DFT results

Within r²SCAN, substitutional Bi on the Ti site (Bi(Ti)) in tetragonal perovskite PbTiO3 is found to have a distance from the Bi atom to its nearest neighbour, O (charge +1) of 2.02 Å, a displacement of the Bi atom from the lattice site (charge +1) of 0.16 Å, a distance from the Bi atom to its nearest neighbour, O (charge -1) of 2.20 Å and a displacement of the Bi atom from the lattice site (charge -1) of 0.15 Å.

Substitutional Bi on the Nb site (Bi(Nb)) in B-Nb2O5 (C2/c, No. 15) was studied in HSE06 (remark: this charge state isn't settled), where its distance from the Bi atom to its nearest neighbour, O (charge +2) equals 1.98 Å and its displacement of the Bi atom from the lattice site (charge +2) equals 0.23 Å.